Crystal & Case & Theory & Remark & Arrhenius activation energy of the reaction from the adsorbed state (400 °C) [eV] & Log10 of the rate constant of the reaction from the adsorbed state in s⁻¹ (400 °C) & Log10 of the reverse rate constant in s⁻¹ (400 °C) & Log10 of the reaction probability per collision (400 °C) \\
\hline
α-cristobalite SiO2(101) surface with a single-silanol density of 4.9 nm⁻² & reaction O-H* + MoO2Cl2 → O-MoO2Cl* + HCl at a full inhibitor layer of (dimethylamino)trimethylsilane (bound by SiMe3(NMe2) + H* → SiC3H9* + C2H7N; 2.5 per nm²), less one molecule per cell,, 10 Pa gas pressure, 1.63 nm² cell & transition-state theory on HSE06-D3(BJ)//r2SCAN+rVV10 & not checked against measurements; with estimated vibrations & 0.85 & 6.8 & 10.2 & -5.1 \\